Simulation summary

We ran harmonic transition-state theory on optB88-vdW//rev-vdW-DF2 on the surface reaction cyclo[C(CH$_{2}$CH$_{3}$)(O)CHCHCHCH](a) → CH$_{3}$CH$_{2}$C(O)CHCHCHCH(a) on the Ru(0001) facet (remark: the same calculation in rev-vdW-DF2 missed its lab check on barriers) and found that its base-10 logarithm of the forward reaction rate constant in s⁻¹ at 200 °C is 6.6, its base-10 logarithm of the forward reaction rate constant in s⁻¹ at 300 °C is 7.8, its base-10 logarithm of the forward reaction rate constant in s⁻¹ at 400 °C is 8.6 and its log10 of the reverse rate constant in s⁻¹ at 300 °C is 2.0.

When the dissociation of adsorbed NH$_{3}$ into adsorbed NH$_{2}$ and H on C$_{6}$H$_{6}$-precovered Mo(110) (1.1 C$_{6}$H$_{6}$ per nm²) (1.75 nm² of surface per periodic cell) is calculated with harmonic transition-state theory on rev-vdW-DF2 (remark: this method missed its lab check on clean surfaces' barriers), the base-10 logarithm of the forward reaction rate constant in s⁻¹ at 200 °C is 5.7, the base-10 logarithm of the forward reaction rate constant in s⁻¹ at 300 °C is 6.9, the base-10 logarithm of the forward reaction rate constant in s⁻¹ at 400 °C is 7.7 and the log10 of the reverse rate constant in s⁻¹ at 300 °C, per site at unit coverages is -1.0.

When CO_ads → C$_{ads}$ + O_ads on Ir(211) (O precoverage 3.7 nm⁻²) (1.09 nm² of surface per periodic cell) is calculated with harmonic transition-state theory on optB88-vdW//rev-vdW-DF2 (remark: the same calculation in rev-vdW-DF2 missed its lab check on clean surfaces' barriers), the base-10 logarithm of the forward reaction rate constant in s⁻¹ at 200 °C is -16.9, the base-10 logarithm of the forward reaction rate constant in s⁻¹ at 300 °C is -11.9, the base-10 logarithm of the forward reaction rate constant in s⁻¹ at 400 °C is -8.4, the log10 of the reverse rate constant in s⁻¹ at 300 °C, per site at unit coverages is 7.1 and the log10(s$_{r}$) at 300 °C, with s$_{r}$ the reactive sticking coefficient without blocking by the layer is -10.7.

When CHCHCHC(C)CH(ads) → CHCHCH(ads) + CHCC(ads) on δ-Ni$_{2}$Si(100) with Ni termination, axes b < a < c is calculated with harmonic transition-state theory on rev-vdW-DF2 (remark: this method missed its lab check on barriers), the base-10 logarithm of the forward reaction rate constant in s⁻¹ at 200 °C is -1.7, the base-10 logarithm of the forward reaction rate constant in s⁻¹ at 300 °C is 1.0, the base-10 logarithm of the forward reaction rate constant in s⁻¹ at 400 °C is 2.9 and the log10 of the reverse rate constant in s⁻¹ at 300 °C, per site at unit coverages is 2.7.

When the elementary step Mo(NH$_{3}$)F$_{6}$* → Mo(NH$_{3}$)F$_{5}$* + F* on β-Mo$_{2}$N(001) (Mo/N termination) is calculated with harmonic transition-state theory on r²SCAN+rVV10//rev-vdW-DF2 (remark: the same calculation in rev-vdW-DF2 missed its lab check on barriers; may include the slab's own magnetism; the program warned about an electronic state), the base-10 logarithm of the forward reaction rate constant in s⁻¹ at 200 °C is 11.2, the base-10 logarithm of the forward reaction rate constant in s⁻¹ at 300 °C is 11.6, the base-10 logarithm of the forward reaction rate constant in s⁻¹ at 400 °C is 11.9 and the log10 of the reverse rate constant in s⁻¹ at 300 °C, per site at unit coverages is 9.6.

When CF$_{3}$* → CF$_{2}$* + F* on Rh(211) is calculated with harmonic transition-state theory on optB88-vdW//rev-vdW-DF2 (remark: the same calculation in rev-vdW-DF2 missed its lab check on barriers), the base-10 logarithm of the forward reaction rate constant in s⁻¹ at 200 °C is 10.9, the base-10 logarithm of the forward reaction rate constant in s⁻¹ at 300 °C is 11.2, the base-10 logarithm of the forward reaction rate constant in s⁻¹ at 400 °C is 11.5 and the log10 of the reverse rate constant in s⁻¹ at 300 °C, per site at unit coverages is 3.8.

We ran harmonic transition-state theory on optB88-vdW//rev-vdW-DF2 on cyclo[C(CH$_{2}$CH$_{3}$)(SiCl)CHCHCHCH]_ads → cyclo[C(CH$_{2}$CH$_{3}$)(Si)CHCHCHCH]_ads + Cl_ads at the Ni/Si-terminated NiSi(111) surface (remark: the same calculation in rev-vdW-DF2 missed its lab check on barriers; the surface itself rearranges; the barrier may be too low, as DFT didn't follow the whole path) and found that its base-10 logarithm of the forward reaction rate constant in s⁻¹ at 200 °C is 6.5, its base-10 logarithm of the forward reaction rate constant in s⁻¹ at 300 °C is 7.5, its base-10 logarithm of the forward reaction rate constant in s⁻¹ at 400 °C is 8.3 and its log10 of the reverse rate constant in s⁻¹ at 300 °C, per site at unit coverages is 3.7.

We ran harmonic transition-state theory on rev-vdW-DF2 on the dissociation of adsorbed SiBr$_{3}$N(CH$_{3}$)$_{2}$ into adsorbed N(CH$_{3}$)$_{2}$ and SiBr$_{3}$ on the Si-terminated (112) surface of tetragonal MoSi$_{2}$ (remark: this method missed its lab check on barriers; only an estimate, as no saddle converged) and found that its base-10 logarithm of the forward reaction rate constant in s⁻¹ at 200 °C is 4.8, its base-10 logarithm of the forward reaction rate constant in s⁻¹ at 300 °C is 6.4, its base-10 logarithm of the forward reaction rate constant in s⁻¹ at 400 °C is 7.5, its log10 of the reverse rate constant in s⁻¹ at 300 °C, per site at unit coverages is -4.0 and its log10 of the reaction probability per gas-surface collision at 300 °C is -4.1.

When the reaction SiN(CH3)2* → N(CH3)2* + Si* on Si-terminated C54-TiSi2(111) is calculated with harmonic transition-state theory on RPBE//rev-vdW-DF2 (remark: the surface itself rearranges), the base-10 logarithm of the forward reaction rate constant in s⁻¹ at 200 °C is 7.9, the base-10 logarithm of the forward reaction rate constant in s⁻¹ at 300 °C is 8.6, the base-10 logarithm of the forward reaction rate constant in s⁻¹ at 400 °C is 9.1 and the log10 of the reverse rate constant in s⁻¹ at 300 °C, per site at unit coverages is 10.1.

We ran harmonic transition-state theory on r²SCAN+rVV10//rev-vdW-DF2 on HN(CH$_{3}$)$_{2}$_ad → N(CH$_{3}$)$_{2}$_ad + H_ad on IrSi (011) (Si-terminated, axes b < a < c) (remark: the same calculation in rev-vdW-DF2 missed its lab check on barriers) and found that its base-10 logarithm of the forward reaction rate constant in s⁻¹ at 200 °C is 6.2, its base-10 logarithm of the forward reaction rate constant in s⁻¹ at 300 °C is 7.4, its base-10 logarithm of the forward reaction rate constant in s⁻¹ at 400 °C is 8.3, its log10 of the reverse rate constant in s⁻¹ at 300 °C, per site at unit coverages is 6.7 and its log10 of the reaction probability per gas-surface collision at 300 °C is 0.0.

When the surface step Al(C$_{2}$H$_{5}$)$_{3}$I* + Cu* ⟶ Al(C$_{2}$H$_{5}$)$_{2}$I* + Cu(C$_{2}$H$_{5}$)* on θ-CuAl$_{2}$(001) terminated by Al is calculated with harmonic transition-state theory on r²SCAN+rVV10//rev-vdW-DF2 (remark: the same calculation in rev-vdW-DF2 missed its lab check on barriers; the surface itself rearranges; the saddle is only one stage's, and another may be higher; DFT didn't follow the whole path; further bonds break past the saddle), the log10 k$_{fwd}$ (s⁻¹ per site, unit coverages) at 200 °C is 3.2, the log10 k$_{fwd}$ (s⁻¹ per site, unit coverages) at 300 °C is 4.8 and the log10 k$_{fwd}$ (s⁻¹ per site, unit coverages) at 400 °C is 6.0.

When the reaction HF* → F* + H* on Si-terminated NiSi2(111) is calculated with harmonic transition-state theory on RPBE//rev-vdW-DF2, the base-10 logarithm of the forward reaction rate constant in s⁻¹ at 200 °C is 6.0, the base-10 logarithm of the forward reaction rate constant in s⁻¹ at 300 °C is 7.0, the base-10 logarithm of the forward reaction rate constant in s⁻¹ at 400 °C is 7.7, the log10 of the reverse rate constant in s⁻¹ at 300 °C, per site at unit coverages is -4.7 and the log10 of the reaction probability per gas-surface collision at 300 °C is -6.3.

When the surface reaction Al(N(CH$_{3}$)$_{2}$)Cl(ads) → AlCl(ads) + N(CH$_{3}$)$_{2}$(ads) on aluminum-terminated RuAl(100) is calculated with harmonic transition-state theory on r²SCAN+rVV10//rev-vdW-DF2 (remark: the same calculation in rev-vdW-DF2 missed its lab check on barriers), the base-10 logarithm of the forward reaction rate constant in s⁻¹ at 200 °C is -1.2, the base-10 logarithm of the forward reaction rate constant in s⁻¹ at 300 °C is 1.3, the base-10 logarithm of the forward reaction rate constant in s⁻¹ at 400 °C is 3.1 and the log10 of the reverse rate constant in s⁻¹ at 300 °C, per site at unit coverages is 10.8.

When the step in which surface-bound Al(N(CH$_{3}$)$_{2}$)3 and Ti(CH$_{3}$)Cl$_{3}$ react to leave Al(N(CH$_{3}$)$_{2}$)3Cl and Ti(CH$_{3}$)Cl$_{2}$ bound to the aluminum-terminated (110) face of gamma-TiAl is calculated with harmonic transition-state theory on rev-vdW-DF2 (remark: this method missed its lab check on barriers), the log10 k$_{fwd}$ (s⁻¹ per site, unit coverages) at 200 °C is 0.7, the log10 k$_{fwd}$ (s⁻¹ per site, unit coverages) at 300 °C is 2.9, the log10 k$_{fwd}$ (s⁻¹ per site, unit coverages) at 400 °C is 4.4 and the log10 of the reverse rate constant in s⁻¹ at 300 °C, per site at unit coverages is 6.8.

We ran harmonic transition-state theory on r²SCAN+rVV10//rev-vdW-DF2 on the dissociation step *CH$_{2}$C → *CH$_{2}$ + *C on the (110) facet of RhAl terminated by both Al and Rh (remark: the same calculation in rev-vdW-DF2 missed its lab check on barriers) and found that its base-10 logarithm of the forward reaction rate constant in s⁻¹ at 200 °C is -10.0, its base-10 logarithm of the forward reaction rate constant in s⁻¹ at 300 °C is -6.0, its base-10 logarithm of the forward reaction rate constant in s⁻¹ at 400 °C is -3.1 and its log10 of the reverse rate constant in s⁻¹ at 300 °C, per site at unit coverages is 5.9.

We ran harmonic transition-state theory on optB88-vdW//rev-vdW-DF2 on CHCHCC* dissociation into CHCC* and CH* on Cu(111) (remark: the same calculation in rev-vdW-DF2 missed its lab check on barriers) and found that its base-10 logarithm of the forward reaction rate constant in s⁻¹ at 200 °C is -7.6, its base-10 logarithm of the forward reaction rate constant in s⁻¹ at 300 °C is -4.0, its base-10 logarithm of the forward reaction rate constant in s⁻¹ at 400 °C is -1.5 and its log10 of the reverse rate constant in s⁻¹ at 300 °C, per site at unit coverages is 9.6.

We ran harmonic transition-state theory on optB88-vdW//rev-vdW-DF2 on the reaction Sc(N(CH3)2)* → Sc(CH3NCH2)* + H* on Al/Sc-terminated Al3Sc(111) (remark: the same calculation in rev-vdW-DF2 missed its lab check on barriers) and found that its base-10 logarithm of the forward reaction rate constant in s⁻¹ at 200 °C is 4.6, its base-10 logarithm of the forward reaction rate constant in s⁻¹ at 300 °C is 6.1, its base-10 logarithm of the forward reaction rate constant in s⁻¹ at 400 °C is 7.1 and its log10 of the reverse rate constant in s⁻¹ at 300 °C, per site at unit coverages is 5.0.

When the reaction Co(CH3CH(CH2)CH3)Cl* + H* → CoCl* + CH3CH(CH3)CH3* on Al/Co-terminated CoAl(110) is calculated with harmonic transition-state theory on RPBE//rev-vdW-DF2 (remark: the program warned about an electronic state), the log10 k$_{fwd}$ (s⁻¹ per site, unit coverages) at 200 °C is 9.0, the log10 k$_{fwd}$ (s⁻¹ per site, unit coverages) at 300 °C is 9.9, the log10 k$_{fwd}$ (s⁻¹ per site, unit coverages) at 400 °C is 10.6 and the log10 of the reverse rate constant in s⁻¹ at 300 °C, per site at unit coverages is 1.4.

We ran harmonic transition-state theory on optB88-vdW//rev-vdW-DF2 on the reaction Co(CH2CHCH2)(CO)3* → Co(CH2CHCH2)(CO)2* + CO* on Si-terminated CoSi2(111) (remark: the same calculation in rev-vdW-DF2 missed its lab check on barriers; an adsorbed state has a lower form, perhaps behind a barrier) and found that its base-10 logarithm of the forward reaction rate constant in s⁻¹ at 200 °C is 6.7, its base-10 logarithm of the forward reaction rate constant in s⁻¹ at 300 °C is 7.4 and its base-10 logarithm of the forward reaction rate constant in s⁻¹ at 400 °C is 7.9.

When the reaction W(N(CH3)2)2* + H* → W(N(CH3)2)* + HN(CH3)2* on Si-terminated tetragonal WSi2(112) is calculated with harmonic transition-state theory on r²SCAN+rVV10//rev-vdW-DF2 (remark: the same calculation in rev-vdW-DF2 missed its lab check on barriers; only an estimate, as no saddle converged), the log10 k$_{fwd}$ (s⁻¹ per site, unit coverages) at 200 °C is -2.2, the log10 k$_{fwd}$ (s⁻¹ per site, unit coverages) at 300 °C is 0.8, the log10 k$_{fwd}$ (s⁻¹ per site, unit coverages) at 400 °C is 2.9 and the log10 of the reverse rate constant in s⁻¹ at 300 °C, per site at unit coverages is 3.8.

We ran harmonic transition-state theory on r²SCAN+rVV10//rev-vdW-DF2 on the reaction Al(CH3)3* → Al(CH3)2* + CH3* on Al/Ni-terminated NiAl(110) precovered with 8.5 CO per nm² (0.94 nm² of surface per periodic cell) (remark: the same calculation in rev-vdW-DF2 missed its lab check on clean surfaces' barriers; it may split as it lands; the barrier may be far too high, as the top wasn't joined to the reactant; no saddle, as the path falls straight to the products) and found that its base-10 logarithm of the forward reaction rate constant in s⁻¹ at 200 °C is 6.5, its base-10 logarithm of the forward reaction rate constant in s⁻¹ at 300 °C is 7.1 and its base-10 logarithm of the forward reaction rate constant in s⁻¹ at 400 °C is 7.6.

We ran harmonic transition-state theory on RPBE//rev-vdW-DF2 on the step in which adsorbed CH$_{3}$CO and adsorbed O react to give adsorbed CH$_{2}$CO and adsorbed OH on W(110) and found that its log10 k$_{fwd}$ (s⁻¹ per site, unit coverages) at 200 °C is -3.5, its log10 k$_{fwd}$ (s⁻¹ per site, unit coverages) at 300 °C is -0.7, its log10 k$_{fwd}$ (s⁻¹ per site, unit coverages) at 400 °C is 1.2 and its log10 of the reverse rate constant in s⁻¹ at 300 °C, per site at unit coverages is 9.7.